| Crystal | Space group | Case | Functional | Remark | Result |
|---|---|---|---|---|---|
| an extra In atom in amorphous LaAlO3 | - | charge +3, mean over cells' lowest sites | r2SCAN meta-GGA | this method missed its lab check; a learned potential made the glass | distance from In to its nearest atom 2.06 Å |
| gallium phosphide (GaP) | #216 | In_Ga substitutional defect at a 90° Shockley partial with Ga core, Burgers vector 1/6⟨112⟩, line along ⟨110⟩, glide plane (111), core structure: glide set, with the double-period reconstruction, one defect per 15.4 Å of line | r2SCAN meta-GGA | - | distance from In to its nearest atom (at the core, charge 0) 2.53 Å; Löwdin charge of In (at the core, charge 0) 0.34 e; distance of its best site from the core's centre (charge 0) 2.5 Å; excess Voronoi volume of its best site in the clean core (charge 0) 7.1 % |